Calculated properties

1. RhPrS3 [No. 63]: DFT (r2SCAN) D_calc 5.89 g/cm³, decomposition energy (negative if stable) 51 meV atom⁻¹
2. Li3Ag14HBr18 [P31m]: r2SCAN+D4 volume per atom 27 A^3/atom
3. TcTi11Pb12O35F [No. 42]: HSEsol (remark: the magnetic order is undecided) largest site-resolved magnetic moment 1.11 μ_B, J_s 0.03 T
4. Sn2Pm2O7 [No. 227], hydrogen interstitial (H(i)): the study of a defect in HSE06 (with r2SCAN+rVV10's lattice and size correction) (remark: 4f levels left out) depth of the hydrogen interstitial donor level below the conduction band edge, from HSE06 0.69 eV, E_A − E_VBM of the defect (HSE06) 3.86 eV, HSE06 energy separation between the deepest defect level and the nearest band edge 0.69 eV, HSE06 ΔE_form(H_i, q = +1) at the top of the valence band with the chemical potential taken from H2 gas -1.70 eV
5. Rb2CuTaTe2Se2 [Fdd2]: r2SCAN+rVV10, harmonic softest optical mode frequency at the Γ point (r2SCAN, negative for an unstable mode) 12 1/cm, highest q = 0 phonon frequency from the analytic part of the r2SCAN dynamical matrix 288 1/cm, minimum r2SCAN phonon frequency at cell-doubling zone-boundary points (negative if imaginary) 6 1/cm, largest imaginary phonon frequency (r2SCAN, given as negative, 0 if none) 0 1/cm, highest phonon frequency calculated with r2SCAN 291 1/cm, ⟨ω_ph⟩ (r2SCAN) 111 1/cm
6. Co2AcSi2 [No. 14], (100) surface, spin-restricted: DFT (r2SCAN) electron work function 4.3 eV
7. barium orthoplumbate (Ba2PbO4) [No. 55]: DFT (PBEsol) magnetic moment per atom 0.0 Bohr magnetons per atom
8. spinel MnFe2O4 [Fd-3m]: r2SCAN+U D_calc 4.93 g/cm³, decomposition energy (negative if stable) -39 meV atom⁻¹; vs experimental value: density 5.1 g/cm³ (jacobsite)